compound  space group  theory  remark  result
AlFe2Sm  Pmma  r2SCAN  4f moments left out; the magnetic order is undecided  magnetization M 1.04 μB per atom
MnNi3Ge2  P63/mmc  r2SCAN+rVV10  -  crystallographic density Dx 8.51 g/cc; E_hull (compound itself excluded from the hull) 26 meV atom⁻¹; E_coh 4.68 eV per atom; Fermi-level density of states 0.55 per eV per atom
Ga4Fe9LaC  I4/mcm  r2SCAN  -  crystallographic density Dx 7.49 g/cc; E_hull (compound itself excluded from the hull) 56 meV atom⁻¹; E_coh 4.50 eV per atom; Fermi-level density of states 0.59 per eV per atom
1T-HfS2  P-3m1  r2SCAN, without spin-orbit coupling, over all directions  -  electron effective mass m* 0.63 m₀